DFT results

Compound  Space group  System  Functional  Remark  Result
orthorhombic ordered Mo0.25W0.75Pt  No. 42  -  WC  doubtful: it includes the strain energy of another functional's geometry  E_mix (ref. MoPt and WPt, both Pmma) -2.739 meV/atom
In2Al2AsSb3  P1  -  r2SCAN  -  average electron effective mass 0.07 mₑ
A15 CoV3  -  point defect W_V, substitution level 1/24  PBEsol  -  DOS within ~0.4 eV of EF 1.079 states/eV per atom
hexagonal AgPd3(0001) surface  No. 194  9.1 Å thick film  r²SCAN+rVV10  -  work function φ 5.10 eV